{"formula": "methylated amorphous SiO2 (a model of SiOCH), with 2.8 Si-CH3 and 1.4 OH per nm², carrying the product of Mo(CO)6 → Mo(CO)5* + CO", "case": "H2 adsorbed, 1.45 nm² cell", "xc": "r2SCAN+rVV10", "remark": "one patch of a glass that a learned potential made; the slab may have a lower form", "change in the cell's dipole moment on adsorption (positive if its positive end points outward) [e Å]": 0.00, "zero-point correction to the adsorption energy [eV]": 0.05}
{"formula": "dissociative electron ionisation of an isolated C₂F₅CN molecule into C₂F₅⁺, neutral CN and 2 outgoing electrons", "case": "parent molecule: pentafluoropropionitrile", "xc": "r2SCAN-D4//ωB97X-D3(BJ)", "thermochemical threshold energy at 0 K [eV]": 13.82}
{"formula": "α-alumina", "sg": "R3̄c", "case": "interstitial H atom adjacent to a Mg dopant on an Al site (Hᵢ–Mg_Al), charge 0, C1 symmetry, local vibrational mode: the 3rd highest of 3, a bend or wag of H across its bond to O", "xc": "RPBE at r2SCAN's lattice", "harmonic wavenumber [cm-1]": 1023}
{"formula": "aqueous reaction Si(CH3)3(OSi(OH)3) + H2SO4 → Si(CH3)3(OS(O)2(OH)) + Si(OH)4", "case": "undissociated molecules at 1 mol/L in pure water, no explicit solvent", "xc": "ωB97M-V/SMD//B3LYP-D4", "remark": "checked against only a few measurements", "Gibbs energy of reaction at 25 °C [kJ/mol]": -6.1, "electronic energy of reaction [kJ/mol]": -4.0}
{"formula": "a-In-Ge-O with an In:Ge atomic ratio of 5:1", "xc": "DD-PBE0", "remark": "a learned potential made the glass; not checked against measurements", "electronic dielectric constant": 3.85}
{"formula": "Ir(100) with one Ir atom 3.8 Å below the surface replaced by W", "xc": "BEEF-vdW on rescaled rev-vdW-DF2 geometries", "remark": "the same calculation in rev-vdW-DF2 missed its lab check on pure metals; the real surface reconstructs, unlike this one", "substitution energy (W taken from solid W, Ir returned to solid Ir) [eV]": -0.92}
{"formula": "non-crystalline In₂O₃", "case": "In atom (bonded to 6 O; 3.93 Å from the defect) at an O vacancy holding two H (charge 0; as two H on metals; the missing O was bonded to 4 In; nearest metals In at 2.0 Å, In at 2.1 Å, In at 2.9 Å, In at 3.2 Å and In at 3.6 Å)", "xc": "DFT-r2SCAN", "remark": "such values missed their lab check, which had only other elements; a learned potential made the glass; the structure isn't a minimum in HSE06", "quadrupole coupling C_Q of ¹¹⁵In [MHz]": -184, "field-gradient asymmetry η": 0.23}
{"formula": "splitting of molecularly adsorbed O₂ into 2 O adatoms on Co/Si-terminated CoSi(100)", "xc": "rev-vdW-DF2", "remark": "it probably has a faster way to split", "O-O distance in the transition state (breaking bond) [Å]": 1.75, "magnitude of the transition state's imaginary frequency (rigid slab) [cm-1]": 353, "net Bader charge on the adsorbate in the transition state [e]": -1.42, "zero-point correction to the forward barrier [eV]": -0.03}